| compound | symmetry | method | bulk modulus K [GPa] | lab value |
|---|---|---|---|---|
| YAlO3 | R32 | PBEsol | 182 | YAlO3 (GdFeO3-type perovskite, Pnma): bulk modulus = 192 GPa (isothermal, from high-pressure compression) |
| Cd6TeSSe4 | Cm | Stillinger-Weber (force field) | 52 | - |
| Al₂InO₆Sc | R3, #146 | PBEsol | 205 | - |
| SSeTeZn₃ | Cm, #8 | Stillinger-Weber (force field) | 82 | - |
| Bi₆SSb₂SeTe₁₀ | P1, #1 | PET-OMat-S+D3(BJ) (machine-learned potential) | 34 | - |
| ordered Si₀.₅Sn₀.₃₇₅Ge₀.₁₂₅ | Pm-3m, #221 | r2SCAN | 77 | - |
| ordered Ba₀.₅Sr₀.₅F₂ | Pmn2₁, #31 | PET-MAD-S 1.6 (machine-learned potential) | 60 | - |
| AlCrMo | I4mm, #107 | PBEsol | 197 | - |